First-principles data

B2TaNbO8 in I-4m2 (ε_[110] = +1%, uniaxial) was studied in LDA, where its hole effective mass m_h* harmonically averaged over directions equals 1.825 m_e, its strain energy E_s equals 0.643 meV/atom and its stress along the uniaxial loading direction (positive for tension) equals 2.676 GPa.